amorphous indium gallium oxide with an atomic In:Ga ratio of 1:5, O atom (bonded to 1 In and 2 Ga; to 3 Ga without the defect; 3.99 Å from the defect) at interstitial H (charge -1; as a hydroxyl; nearest metals Ga at 2.6 Å, Ga at 2.6 Å, Ga at 2.7 Å, Ga at 2.8 Å and Ga at 3.0 Å) | LAK on r2SCAN geometries (remark: such values missed their lab check; a learned potential made the glass; metals trap two of the electrons, and in HSE06 such forms are almost never as stable as charge +1; includes a lasting rearrangement of the glass) | ¹⁷O C_Q 2.29 MHz
amorphous gallium zinc oxide with an atomic Ga:Zn ratio of 1:2, O atom (bonded to 2 Ga and 2 Zn; 2.86 Å from the defect) at an O vacancy holding two H (charge 0; as two H on metals; the missing O was bonded to 2 Ga and 1 Zn; nearest metals Zn at 1.7 Å, Ga at 2.3 Å, Ga at 2.3 Å, Zn at 3.4 Å and Ga at 3.4 Å) | DFT (r2SCAN) (remark: such values missed their lab check; a learned potential made the glass) | ¹⁷O C_Q -2.02 MHz | quadrupole asymmetry parameter η 0.73
amorphous In-Ga-Zn oxide (In:Ga:Zn = 3:1:2), O atom (of a hydroxyl; neighbours In at 2.25 Å (which has 5 O), In at 2.27 Å (5 O), In at 2.51 Å (7 O); H at 0.979 Å; 0.98 Å from the defect) at interstitial H (charge +1; as a hydroxyl; nearest metals Zn at 2.5 Å, In at 2.5 Å, In at 2.8 Å, In at 2.9 Å and Ga at 2.9 Å) | HSE06 on r2SCAN geometries (remark: such values missed their lab check; a learned potential made the glass) | ¹⁷O C_Q -5.38 MHz | quadrupole asymmetry parameter η 0.28
amorphous indium zinc oxide with an atomic In:Zn ratio of 1:5, O atom (bonded to 4 Zn; 2.49 Å from the defect) at an O vacancy holding one H (charge -1; as H on metal; the missing O was bonded to 4 Zn; nearest metals Zn at 1.9 Å, Zn at 1.9 Å, Zn at 2.0 Å, Zn at 2.5 Å and In at 3.0 Å) | LAK on r2SCAN geometries (remark: such values missed their lab check; a learned potential made the glass; it may ionize in a larger cell; metals trap two of the electrons, and in HSE06 such forms are almost never as stable as charge +1) | ¹⁷O C_Q 1.60 MHz
amorphous In-Zn oxide (In:Zn = 1:2), O atom (bonded to 1 In and 2 Zn; to 2 In and 2 Zn without the defect; 2.23 Å from the defect) at an O vacancy (charge 0; the missing O was bonded to 2 In and 2 Zn; nearest metals Zn at 2.1 Å, Zn at 2.2 Å, In at 2.3 Å, In at 2.6 Å and Zn at 3.3 Å) | LAK on r2SCAN geometries (remark: such values missed their lab check; a learned potential made the glass) | ¹⁷O C_Q -4.04 MHz
amorphous indium gallium zinc oxide with an atomic ratio of In:Ga:Zn = 4:1:1, O atom (bonded to 2 In and 1 Ga; 2.96 Å from the defect) at interstitial H (charge +1; as a hydroxyl; nearest metals Zn at 2.4 Å, Ga at 2.5 Å, In at 2.6 Å, In at 2.8 Å and In at 2.9 Å) | DFT (r2SCAN) (remark: such values missed their lab check; a learned potential made the glass) | ¹⁷O C_Q 5.95 MHz | quadrupole asymmetry parameter η 0.38
amorphous indium gallium zinc oxide with an atomic ratio of In:Ga:Zn = 1:3:6, O atom (bonded to 2 In and 2 Zn; 3.85 Å from the defect) at interstitial H (charge -1; as H on metal; nearest metals Zn at 1.6 Å, Zn at 1.9 Å, Zn at 2.7 Å, Ga at 2.9 Å and Zn at 3.3 Å) | HSE06 on r2SCAN geometries (remark: such values missed their lab check; a learned potential made the glass; usually not the lowest form at this charge; includes a lasting rearrangement of the glass; the sign means little, as η is near 1) | ¹⁷O C_Q -1.98 MHz
amorphous gallium zinc oxide with an atomic Ga:Zn ratio of 2:1, O atom (bonded to 2 Ga and 1 Zn; 2.58 Å from the defect) at an O vacancy with one H 2.8 Å away (charge -1; as H on metal; the missing O was bonded to 2 Ga and 1 Zn; the metals nearest to the vacant site are Ga at 1.5 Å, Ga at 1.5 Å, Zn at 2.6 Å, Ga at 3.5 Å and Zn at 3.5 Å) | HSE06 on r2SCAN geometries (remark: such values missed their lab check; a learned potential made the glass; metals trap two of the electrons) | ¹⁷O C_Q 5.78 MHz
amorphous indium gallium oxide with an atomic In:Ga ratio of 2:1, O atom (bonded to 1 In and 2 Ga at 1.85 to 2.11 Å), undefected host, quenched structure no. 5 | LAK on r2SCAN geometries (remark: such values missed their lab check; a learned potential made the glass) | ¹⁷O C_Q 5.05 MHz
amorphous In-Ga-Zn oxide (In:Ga:Zn = 3:1:1), O atom (bonded to 3 In and 1 Zn; 2.70 Å from the defect) at an O vacancy holding one H (charge +1; as H on metal; the missing O was bonded to 2 In, 1 Ga and 1 Zn; nearest metals Ga at 1.7 Å, In at 2.2 Å, In at 2.3 Å, Zn at 2.7 Å and Ga at 3.2 Å) | LAK on r2SCAN geometries (remark: such values missed their lab check; a learned potential made the glass; includes a lasting rearrangement of the glass) | ¹⁷O C_Q 2.77 MHz
amorphous indium zinc oxide with an atomic In:Zn ratio of 5:1, O atom (bonded to 3 In and 1 Zn; 2.75 Å from the defect) at an O vacancy with one H 2.8 Å away (charge -1; as H on metal; the missing O was bonded to 3 In; the metals nearest to the vacant site are In at 1.5 Å, In at 1.9 Å, In at 2.3 Å, In at 2.8 Å and In at 3.4 Å) | DFT (r2SCAN) (remark: such values missed their lab check; a learned potential made the glass; metals trap two of the electrons, and in HSE06 such forms are almost never as stable as charge +1) | ¹⁷O C_Q 2.49 MHz | quadrupole asymmetry parameter η 0.66
amorphous indium zinc oxide with an atomic In:Zn ratio of 1:3, O atom (neighbours Zn at 1.84 Å (which has 3 O), Zn at 1.94 Å (4 O), Zn at 1.96 Å (4 O), Zn at 2.24 Å (4 O); 3.4 Å from the defect) at an O vacancy holding one H (charge +1; as H on metal; the missing O was bonded to 4 Zn; nearest metals Zn at 1.9 Å, Zn at 2.0 Å, Zn at 2.1 Å, Zn at 2.7 Å and Zn at 3.4 Å) | HSE06 on r2SCAN geometries (remark: such values missed their lab check; a learned potential made the glass) | ¹⁷O C_Q 2.98 MHz | quadrupole asymmetry parameter η 0.42